Computed values

crystal	symmetry	case	method	remark	result
PtSTe	P3m1	-	DFT (LDA)	doubtful	density of electronic states g(E) within roughly 0.4 eV on either side of the Fermi level 0.284 states/eV per atom
CdZnPF	P-6m2, no. 187	-	revPBE	-	density of electronic states g(E) within roughly 0.2 eV on either side of the Fermi level 0.065 states/eV per atom
Pb2AlTaO6	P4/mmm, no. 123	Cl_O (next to 1 Al and 1 Ta), sublattice concentration 1/18	DFT (PBE)	-	substitutional energy 3.51 eV
(11-20) wurtzite aluminium antimonide surface	-	10.9 Å thick film	PET-OMAD-S (machine-learned potential)	-	E_surf 0.56 J m⁻²